Computed values

[HSE06 on r²SCAN geometries] amorphous oxide with a metal composition of In:Ga:Zn = 3:1:2, O atom (bonded to 3 In and 1 Zn; 2.38 Å from the defect) at an O vacancy (charge 0; the missing O was bonded to 2 In, 1 Ga and 1 Zn; nearest metals In at 1.7 Å, Ga at 1.8 Å, In at 2.7 Å, Zn at 2.7 Å and Ga at 3.6 Å) (remark: such values missed their lab check; a learned potential made the glass; the sign means little, as η is near 1): C_Q(¹⁷O) = -1.35 MHz
[harmonic transition-state theory on rev-vdW-DF2] reaction N2H4* → 2 NH2* on Ir(211) precovered with 1.6 hfac per nm², 1.82 nm² cell, hfac: hexafluoroacetylacetonate (remark: this method missed its lab check on clean surfaces' barriers; any barrier to entering the layer is left out): log₁₀ of the reaction probability per gas-surface collision at 300 °C, without blocking by the layer = 0.0
[r²SCAN ΔSCF on HSE06 geometries] Al2O3 on Ga-terminated GaSb(001), Ga atom (bonded to 1 H at 1.54 Å, 1 O at 1.86 Å and 2 Sb at 2.72 to 2.77 Å; 0.2 Å into the GaSb from the interface) in a stack (remark: atoms' shifts narrowly missed their lab check; one small model of the interface): Ga 2p BE shift (reference: mean peak position inside the GaSb) = 0.06 eV
[HSE06 ΔSCF on r²SCAN+rVV10 geometries] clean wurtzite ZnO(10-10), surface Zn atom (bonded to 2 O, and to 2 F of the adsorbate; 0.1 Å below the adsorbate-free surface's top heavy atom) beside reacted MoF6 (split into F5MoO (with O from the slab, on Zn) and F (on Zn)), coverage 0.75 per nm² (remark: its lab check passed, but had no case like this; other products may be lower): XPS chemical shift of Zn 2p3/2 from the substrate component = 1.01 eV
[HSE06 on r²SCAN geometries] MgZnO2 (Pmc21) with Sb replacing 6.25% of the Zn atoms, i.e. 1.3×10²¹ Sb atoms per cm³, ordered alloy, periodic array of neutral dopants, at the undoped r2SCAN lattice, site symmetry m, no spin-orbit coupling (remark: not checked against measurements; another form is close in energy, and other methods may prefer it): scattering potential of the dopant for conduction electrons (product of cell volume and r.m.s. matrix element, wave vector change 0.74 Å⁻¹, 1.26 eV from the band edge) = 260 eV Å³
[hybrid DFT (HSE06)] sapphire (aluminum(III) oxide), Ru_i center, charge +1, spin 1/2, about Ci symmetry, nucleus: O with 4 Al at 1.85 to 1.99 Å, 4.69 Å from the atom with the most spin, mean of 2 alike: isotropic part of the ¹⁷O hyperfine tensor = -4.45 MHz, anisotropic part b of the ¹⁷O hyperfine interaction (A∥ = a_iso + 2b) = -0.57 MHz, ¹⁷O quadrupole coupling constant = 2.29 MHz, quadrupole asymmetry parameter = 0.66, Voronoi spin population of the atom = 0.004 electrons, integrated p spin density inside the atomic PAW sphere = 0.002 electrons
[DFT (r2SCAN)] an extra In atom in amorphous TiB2, relaxed from the largest voids, mean over sites (remark: a learned potential made the glass): QB(In), relaxed site = 0.49 e, Bader volume of In at its equilibrium site = 16.5 Å³, magnetic moment of In at its equilibrium site = 0 Bohr magnetons, nearest-neighbor distance of In in the relaxed structure = 2.33 Å
[r²SCAN+rVV10 with HSE06 band edges] In4AsP3 (space group P-43m), Au_i center, an ordered alloy, with the pure elements as reservoirs (remark: a lower state may be missing; not checked against measurements): defect formation enthalpy with the Fermi energy at midgap = 1.62 eV, preferred defect charge q with the electron chemical potential at mid-gap = 1 e
[ωB97X-D3(BJ)] the product complex of the gas-phase protolysis TaCp(CO)4 + N2H4 → Ta(NH2NH)(CO)4 + CpH, singlet: H–C distance (bond formed in the reaction) = 1.10 Å, Mayer bond order of the H–C bond formed in the reaction = 0.91
[r²SCAN with half a core hole] amorphous InGaZnO4 quenched at 3 K/ps, O atom (neighbours Ga at 1.87 Å (which has 4 O), Zn at 2.09 Å (4 O), In at 2.15 Å (5 O), In at 2.27 Å (6 O); 2.25 Å from the defect) at an O vacancy (charge +2; the missing O was bonded to 2 In, 1 Ga and 1 Zn; nearest metals In at 2.0 Å, Zn at 2.1 Å, Ga at 2.3 Å, In at 2.8 Å and In at 2.8 Å) (remark: such values missed their lab check; a learned potential made the glass; includes a lasting rearrangement of the glass): shift in the O K-edge absorption threshold with respect to the same atom without the defect = 0.42 eV, defect-induced shift of the same atom's O K-edge absorption centroid = -0.11 eV
[DFT (r2SCAN)] CuAu-I ordered InGaAs2 (space group P-4m2), Si_In center, In and Ga in alternate (001) planes (the real alloy is mostly random), charge +1, D2d symmetry, local vibrational mode: the highest of 2: harmonic wavenumber = 357 cm-1, vibrational wavenumber in the harmonic approximation using a cell with 64 sites and a single k point = 361 cm-1, harmonic vibrational frequency with silicon-30 substituted for the defect's silicon-28 atom = 347 cm-1
[hybrid DFT (HSE06)] carbon (space group Fd-3m), Al_C-N_C associate, charge +1, spin 1/2, about Cs symmetry, nucleus: C with 4 C at 1.50 to 1.56 Å, 1.5 Å from the atom with the most spin, mean of 2 alike (remark: probably depends on the cell's size): isotropic HFCC for ¹³C = -6.28 MHz, b(¹³C) (where A∥ = a + 2b) = 2.13 MHz, Voronoi spin population of the atom = 0.008 electrons, s-projected spin magnetization within the atom's PAW sphere = -0.001 electrons, integrated p spin density inside the atomic PAW sphere = 0.005 electrons